{"formula": "TaIrSi", "sg": "No. 62", "case": "(110) facet, 9.7 Å thick film", "xc": "HSE06", "work function [eV]": 4.5}
{"formula": "PdTe₅", "sg": "No. 10", "case": "(100) facet, 10.2 Å thick film", "xc": "PBEsol", "γ_surf [J m⁻²]": 0.3}
{"formula": "β-gallium(II) selenide", "sg": "No. 194", "case": "B_Se defect, 1 in every 16 substituted", "xc": "HSE06+D3(BJ)", "remark": "doubtful", "net spin magnetic moment per cell [μ_B]": 1}
{"formula": "SrMgIrGe₂", "sg": "No. 119", "case": "Sb_Ge defect, 1 in every 10 substituted", "xc": "PBEsol", "substitution energy [eV]": -0.1}
{"formula": "Ge", "sg": "P43212", "case": "Au substituting for Ge (site 1 of 2), 1 in 48", "xc": "r²SCAN", "unit-cell edge length a [Å]": 5.966, "c-axis lattice parameter [Å]": 7.112, "⟨d⟩ from the doped site to its 4 NNs [Å]": 2.527, "relative change in volume per atom [%]": 0.559}
{"formula": "SrFeRhAs₂", "sg": "No. 119", "xc": "PET-OMat-S (machine-learned potential)", "elastic constant C44 [GPa]": 23.76, "ν_H": 0.307, "longitudinal acoustic velocity (polycrystalline average) [km/s]": 4.005, "aggregate shear-wave velocity V_S [km/s]": 2.113, "Debye temperature (elastic) [K]": 261.2}
{"formula": "tungsten dinitride", "sg": "No. 181", "case": "(11-20) facet, 12.6 Å thick film", "xc": "LDA", "work function [eV]": 5.3}
{"formula": "Ru2CuAl3", "sg": "P4/mmm", "case": "(110) surface, 8.6 Å film", "xc": "r2SCAN+SOC", "remark": "doubtful: it includes the strain energy of another functional's geometry", "γ_surf [J m⁻²]": 2.1}
{"formula": "AgZn₄", "sg": "No. 87", "xc": "HSE06", "DOS near E_F (about ±0.2 eV) [states/eV per atom]": 0.234}
{"formula": "ScNiF₅", "sg": "No. 15", "xc": "r²SCAN", "remark": "not the ground state", "unit-cell edge length a [Å]": 8.567, "length of lattice vector b [Å]": 6.357, "c-axis lattice parameter [Å]": 7.165}
{"formula": "NbNiSi", "sg": "No. 62", "case": "(001) facet, 3.5 Å thick film", "xc": "r²SCAN", "γ_surf [J m⁻²]": 2.5}
{"formula": "Mg₆Rh₂Pd", "sg": "No. 164", "case": "(0001) facet, 16.9 Å thick film", "xc": "r²SCAN", "γ_surf [J m⁻²]": 1.1}
{"formula": "WMo2Se2Te4", "sg": "P-6m2", "case": "Sb substituting for W, 1 in 4", "xc": "HSE06", "remark": "doubtful: the k-mesh, or the interpolation on it, may be too coarse", "calculated largest E_g near the Fermi energy [eV]": 0.248, "net spin magnetic moment per cell [μ_B]": 0.500, "maximum local spin moment [μ_B]": 0.108}
{"formula": "BaGd₂PdO₅", "sg": "No. 127", "xc": "HSE06", "remark": "doubtful: it includes the strain energy of another functional's geometry", "enthalpy of formation [eV per atom]": -2.7}
{"formula": "SnZnO₂", "sg": "No. 2", "case": "(001) facet, 4.4 Å thick film", "xc": "r²SCAN", "ionization energy [eV]": 5.5}
{"formula": "Cs₄TlCl₅", "sg": "No. 79", "case": "(110) facet, 7.6 Å thick film", "xc": "PBEsol", "conduction band minimum below the vacuum level [eV]": 0.9}
{"formula": "SrAu₆Si", "sg": "No. 166", "case": "(10-10) facet, 5.8 Å thick film", "xc": "r²SCAN", "work function [eV]": 4.3}
{"formula": "YScCu₂O₄", "sg": "No. 164", "case": "(11-20) facet, 5.0 Å thick film", "xc": "HISS", "conduction band minimum below the vacuum level [eV]": 1.4}
{"formula": "Cs₂LiSb", "sg": "No. 63", "xc": "SG4", "remark": "doubtful: it includes the strain energy of another functional's geometry", "enthalpy of formation [eV per atom]": -0.4}
{"formula": "NbW8", "sg": "I4/mmm", "case": "(100) surface, 4.8 Å film", "xc": "HSE12", "work function [eV]": 3.7}
{"formula": "MgCu₂Zn₄", "sg": "No. 166", "case": "(0001) facet, 12.4 Å thick film", "xc": "r2SCAN+D3(BJ)-ATM", "work function [eV]": 3.9}
{"formula": "ordered Ba₀.₅Ca₀.₅Au", "sg": "No. 225", "case": "(110) facet, 8.0 Å thick film", "xc": "r²SCAN", "work function [eV]": 2.5}
{"formula": "Ir₃Rh₅", "sg": "No. 25", "case": "V_Ir⁰ defect (site 1 of 2), 32-atom supercell", "xc": "r2SCAN+D3(BJ)+SOC", "DOS near E_F (about ±0.4 eV) [states/eV per atom]": 1.164}
{"formula": "Au₃Ag₆In₂", "case": "(001)-oriented slab, thickness ≈ 10 Å, indices referred to the ordered cell, Cu substituted for the outermost Ag", "xc": "HSE06", "work function [eV]": 4.5}